Computed values

## chalcopyrite copper indium disulfide (space group I-42d, tetragonal), (001) plane strained biaxially by +2%
GW (G₀W₀@HSE06) results
theoretical band gap: 0.99 eV
lab value: unstrained CuInS2 (chalcopyrite, I-42d): band gap = 1.5 eV

## SrPbF6 (space group R-3)
PBEsol results
G_Hill: 7.83 GPa
VRH-averaged elastic modulus E: 15.26 GPa
C11: 14.95 GPa
C12: -7.17 GPa
C13: 4.36 GPa

## CdZn3W4O16 (space group P2, monoclinic), (100) plane strained biaxially by +1%
r²SCAN results
cell volume per atom: 11.5 Å3/atom

## Sc5Ru (space group C2/m, monoclinic)
PBEsol results
minimum optical phonon frequency ω_min at the Γ point (imaginary modes negative): 110.2 cm-1

## Hf2BiN (space group P63/mmc, hexagonal)
AM05 results
cell volume per atom: 17.1 Å3/atom

## TaRh2Al (space group P4/mmm, tetragonal)
PET-MAD-S 1.6 (machine-learned potential) results
bulk elastic modulus: 204 GPa

## ScAg3As2O8 (space group C2/m, monoclinic), pressure: 8 GPa
PBEsol results
remark: doubtful: two programs disagree under PBEsol
theoretical band gap: 0.69 eV

## BaMgAg (space group P4/nmm, tetragonal)
r²SCAN results
density ρ: 4.678 g/cc
mean NN distance: 3.106 Å
length of lattice vector a: 4.718 Å
c-axis lattice parameter: 8.597 Å
avg. NN distance at the Ag site (4 neighbors): 2.884 Å

## TiRhPdCu (space group Pmmm, orthorhombic), lattice fixed to that of ZrRhPdCu
r²SCAN results
mean NN distance: 2.690 Å
avg. NN distance at the Ti site (12 neighbors): 2.778 Å

## Ni4Au (space group R-3m, rhombohedral), pressure: 4 GPa
r²SCAN results
cell volume per atom: 12.0 Å3/atom

## LaCu2BiO2Se2 (space group P4mm, tetragonal), biaxially strained by +1.5% in the (100) plane, cell otherwise fixed
PBEsol results
strain energy: 4.462 meV atom⁻¹
average in-plane stress (tensile positive): 2.680 GPa

## AuC2N3 (space group Cmcm, orthorhombic), (001) plane strained biaxially by -2.4%
LDA results
theoretical minimum direct energy gap: 2.309 eV

## trilithium arsenate (space group I-42m, tetragonal)
optB86b-vdW results
m_e*: 0.61 mₑ

## TiPt2Cu (space group I4/mmm, tetragonal)
vdW-DF3-opt2 results
enthalpy of formation: -0.77 eV atom⁻¹

## gamma′-trinickel aluminide (space group Pm-3m, cubic), (001) plane strained biaxially by +1.6%
r²SCAN results
density ρ: 7.602 g/cc
mean NN distance: 2.489 Å
minimum distance from Ni to its nearest neighbors: 2.489 Å
maximum first-shell Ni–neighbour separation r_max: 2.533 Å
strain perpendicular to the (001) plane: -1.987 %
lab value: unstrained Ni3Al (Pm-3m): density = 7.5 g/cm³

## FeB-type hafnium monosilicide
HSE06 results
remark: without LO-TO splitting
top zone-centre optical mode: 410 cm-1